Compound & Space group & System & Functional & Remark & Highest zone-center phonon frequency [cm-1] \\
\hline
CaPbC4N4S4 & C2 & - & SevenNet-l3i5 (machine-learned potential) & without LO-TO splitting & 2052 \\
Mo6RuAlC4 & P-6m2 & - & PET-MAD-S 1.6 (machine-learned potential) & without LO-TO splitting & 619 \\
PbSn2ZnTe4 & C2/m & on the lattice of CdSn2ZnTe4 & PET-MAD-S 1.6 (machine-learned potential) & without LO-TO splitting & 129 \\
Cs2MgBrClI2 & Immm & - & r²SCAN & without LO-TO splitting & 203 \\